First-principles data

Cu2SbTe (Amm2) by HSE06 → mean density of states in a window of roughly ±0.2 eV centred on E_F 0.318 states/eV per atom, ⟨v_F⟩ 9.505 10⁵ m/s
Hf2TaSn (Cmcm) by PBEsol → atomic volume 20 Å3/atom
Cs4AgI3 (Cmmm), at p = 8 GPa by PBEsol (remark: doubtful: two programs disagree under PBEsol) → mean high-frequency relative permittivity 5.600, orientationally averaged refractive index in the long-wavelength limit 2.366
Ta3Ge4Si2 (C222) by PBEsol → bulk modulus 176 GPa
B4PAs2Sb (Pmm2), (100)-plane biaxial strain: +0.5% by PBEsol → total energy per atom referenced to zero strain 0.723 meV atom⁻¹, ⟨σ_∥⟩ (tension positive) 1.702 GPa
Fe8Co2InSn (I4/mmm) by HSE06 (remark: doubtful: it relaxed to a cell whose proportions differ from the given one's by over 8%) → mean density of states in a window of roughly ±0.4 eV centred on E_F 0.347 states/eV per atom, near-E_F spin polarization -35.32 %, max. atomic spin moment m_s 3.237 μB
TiWSi4 (F222) by HSE06 → atomic volume 14 Å3/atom
BaHg2 (Imma), lattice parameters set to BaIn2 values by SevenNet-l3i5 (machine-learned potential) → softest optical mode frequency at q = 0 (negative if unstable) 15.90 cm⁻¹
RuPtO4 (Cmmm), at p = 6 GPa by PBEsol → mean density of states in a window of roughly ±0.2 eV centred on E_F 0.608 states/eV per atom
Ba2Ag2S2Se (C2/m) by LDA → atomic volume 27 Å3/atom
MnAl5 (P-62m), +1.5% biaxial strain in the (0001) plane, other dimensions held by LDA (remark: without LO-TO splitting) → maximum zone-center phonon frequency (no LO-TO splitting) 412 cm⁻¹
CoMoN2 (P63/mmc) by PBEsol → magnetic moment 0.7 μB/atom